First-principles data

* trigonal La6Mn2InGaS14 (space group P3): PBEsol (remark: not the ground state; doubtful: the gap is so narrow that the bands may be inverted) hole mass (harmonic mean over directions) 2.886 m_e
* Sn3Si2GeN8 (space group Cm): r2SCAN hole mass (harmonic mean over directions) 0.707 m_e, shear modulus (Hill average) 120.8 GPa, Young's modulus (Hill average) 307.5 GPa, energy of mixing from Sn3Ge3N8 and Sn3Si3N8 in the Imm2 structure 15.95 meV/atom, Poisson's ratio (Hill average) 0.273, Vickers hardness (empirical estimate) 18.23 GPa
* monoclinic MgY2HfO6 (space group P2_1/c): r2SCAN+D3(BJ) hole mass (harmonic mean over directions) 1.192 m_e
* trigonal ScTlGeBr6 (space group P312): r2SCAN+D3(BJ)-ATM+SOC (remark: doubtful) hole mass (harmonic mean over directions) 4.098 m_e
* monoclinic K2BiSbS2Se2 (space group Cm): r2SCAN hole mass (harmonic mean over directions) 1.296 m_e
* Mg2GeO4 (space group Fd-3m): vdW-DF-C09 hole mass (harmonic mean over directions) 0.875 m_e
* BaHCl (space group P4/nmm): PBEsol hole mass (harmonic mean over directions) 1.208 m_e, shear modulus (Hill average) 19.01 GPa, Young's modulus (Hill average) 48.78 GPa, elastic constant C11 69.15 GPa, elastic constant C12 22.85 GPa, elastic constant C13 27.46 GPa
* In2AlGaS3Se, 2D sheet: r2SCAN (remark: doubtful) hole mass (harmonic mean over directions) 3.236 m_e
* InPS2Se2 (space group C2): PBEsol hole mass (harmonic mean over directions) 0.639 m_e
* rhombohedral CuNbO3 (space group R-3): TASK (remark: doubtful) hole mass (harmonic mean over directions) 4.873 m_e
* trigonal Ba4In3GaBi4 (space group P3m1): r2SCAN hole mass (harmonic mean over directions) 0.262 m_e, energy of mixing from BaGaBi and BaInBi in the P3m1 structure 4.008 meV/atom
* monoclinic Mg2ZrTiO6 (space group P2_1/c): PBEsol hole mass (harmonic mean over directions) 0.771 m_e, shear modulus (Hill average) 94.24 GPa, Young's modulus (Hill average) 240.7 GPa, highest zone-centre vibration of the computed cell 759.3 cm⁻¹, Poisson's ratio (Hill average) 0.277, longitudinal speed of sound in a polycrystal 8.287 km/s
* K2NaLiPbO4 (space group Cm): r2SCAN (remark: doubtful) hole mass (harmonic mean over directions) 3.856 m_e
* Sc2AsPO6 (space group R3m): WC hole mass (harmonic mean over directions) 4.297 m_e, energy of mixing from ScAsO3 and ScPO3 in the R3m structure 4.173 meV/atom
* Al2In2PAsSb2 (space group Amm2): HSE06 hole mass (harmonic mean over directions) 0.166 m_e, energy of mixing from Al4PAsSb2 and In4PAsSb2 in the Amm2 structure 10.86 meV/atom
* trigonal Sn2PtSe6 (space group P-31m): LDA hole mass (harmonic mean over directions) 0.297 m_e